First-principles data

Formula	Space group	Functional	E$_{form}$ [eV per atom]
KAlBi	C2/m	r²SCAN	-0.30
Y2PtAs2	P63/mmc	r²SCAN	-1.52
MnSeO4	Cmcm	r2SCAN+U+rVV10	-1.29
Ru$_2$MnAl	Fm$\bar{3}$m	r²SCAN	-0.49